Task: estimate the HSE result for CuC2O2N2H10Cl2 (P-1).
Answer: calculated energy band gap 3.5 eV

Task: estimate the HSE result for SnCdK2 (Cmcm).
Answer: calculated energy band gap 0.3 eV

Q: What does HSE give for Cs2Pd(N3)4 (cesium tetraazidopalladate(II)) (P21/c)?
A: The calculated energy band gap is 3.0 eV.

Task: estimate the HSE result for C30H24CdN4O8 (P-1).
Answer: calculated energy band gap 3.4 eV

Q: What does r²SCAN+U give for SnCr2PoO8 (Cmmm)?
A: The calculated energy band gap is 0.0 eV.

Task: estimate the r²SCAN result for InCoLa3 (P1).
Answer: calculated energy band gap 0.0 eV

Q: What does GW (G₀W₀@r²SCAN) give for AgKO (I4/mmm)?
A: The calculated energy band gap is 3.3 eV.

Q: What does r²SCAN+rVV10 give for C13H11ClN2O2 (P21)?
A: The calculated energy band gap is 2.0 eV.